Calculated properties

crystal & case & theory & remark & result \\
\hline
SiCl2 adsorbed on Si-terminated Mo3Si(110) precovered with 14.8 F per nm² & supercell area of 1.35 nm² & rev-vdW-DF2 & the surface itself rearranges; the layer rearranges into a lower form than its reference; the layer has a lower arrangement that the search missed; may include a further rebuilding of the surface & closest Si(ads)–Mo(surf) contact 2.45 Å; shortest Si_ads–Si_surf distance 2.92 Å; Cl-Si bond length of the adsorbed species 2.05 Å \\
SiH3SiH2 coadsorbed with acac on Mo(321) (acac preadsorbed at 1.8 nm⁻²) & 1.67 nm² cell, acac: acetylacetonate & rev-vdW-DF2 & an adsorbate has partly split; an adsorbed state may be short-lived; the layer has a lower arrangement that the search missed & closest Si(ads)–Mo(surf) contact 2.48 Å; closest H(ads)–Mo(surf) contact 1.85 Å; length of the longest Si-H bond within the adsorbed species 1.73 Å; intramolecular Si–Si bond length of the adsorbed species 2.92 Å \\